r2SCAN meta-GGA gives RuO2 in P4_2/mnm (rutile-type structure, uniaxial tension along [001], other stresses relaxed) a Young's modulus E in the linear elastic regime of 438 GPa.

r2SCAN meta-GGA gives CeO2 in Fm-3m (fluorite-type structure, in tension along [100], other stresses relaxed) a Young's modulus E in the linear elastic regime of 314 GPa.

r2SCAN meta-GGA gives ZnS in F-43m (in tension along [110], other stresses relaxed) a Young's modulus E in the linear elastic regime of 99 GPa.